Simulation summary

| Crystal | Space group | System | Functional | S (600 K, doping 1e+18 cm⁻³) [μV/K] | S (600 K, doping 1e+19 cm⁻³) [μV/K] | S (600 K, doping 1e+20 cm⁻³) [μV/K] |
|---|---|---|---|---|---|---|
| Ca2ZnO3 | Cmc21 | electrons | r²SCAN + spin-orbit coupling | -473 | -278 | -110 |